According to PBE+U, AlHo2GdO6 (Cmc21) has a unit-cell edge length a of 8.856 Å, a unit-cell parameter b of 11.18 Å and a c lattice constant of 5.407 Å.
At the PBEsol level, NbZrCN (P4/mmm) shows a V/N of 11.4 Å³ per atom.
At the PBE level, AgLaO3 (P63cm) shows a formation energy of -1.77 eV atom⁻¹.
At the PBEsol level, Mn4S2TeSe (P-6m2) (remark: not the ground state) shows a largest atomic spin magnetic moment of 3.516 Bohr magnetons.
According to GLLB-SC, GaIn3Se4 (P3m1) (+0.5% (0001) biaxial strain) has a theoretical E_g of 0.75 eV.
According to PET-OMat-S (machine-learned potential), W2Ge (Ibam) has a V/N of 15.6 Å³ per atom.
According to PBE, Zn4S3Te (Cm) has a theoretical E_g of 0.73 eV.
According to PET-MAD-S 1.6 (machine-learned potential), B3PAs2 (Imm2) (+2.4% (100) biaxial strain) has a V/N of 13.5 Å³ per atom.